Computed values

crystal & symmetry & system & method & softest optical mode frequency at q = 0 (negative if unstable) [cm^-1] \\
\hline
ZrAgZnC$_{2}$ & #119 & under biaxial strain of -1.6% in the (001) plane & PET-OMAD-S (machine-learned potential) & 66.88 \\
LaLuO$_{3}$ & #164 & - & MACE-MPA-0+D3(BJ) (machine-learned potential) & 59.11 \\